| Crystal | System | Method | Remark | IR intensity per cell with the field normal to the surface [km/mol] |
|---|---|---|---|---|
| α-cristobalite SiO2(101) with a single-silanol density of 4.9 nm⁻² | band of the antisymmetric Hf-Cl stretch of Cl bonded to Hf (one mode per cell) at the reacting site before the step O-HfCl3* + iPrOH → O-HfCl2(OiPr)* + HCl (earlier: HfCl4 binds at O-H and loses Cl as HCl), computational cell 1.6 nm² in area | r2SCAN+rVV10 | not checked against measurements; less sure, as it couples to atoms that were held | 5.1 |